We ran r2SCAN+rVV10, from the Fermi surface on Ta5Ga2As in I4/mcm, #140 and found that its mean plasma frequency is 2.65 eV.
When CaYZn4 in Imm2, #44 is calculated with r2SCAN, from the Fermi surface, the mean plasma frequency is 4.33 eV.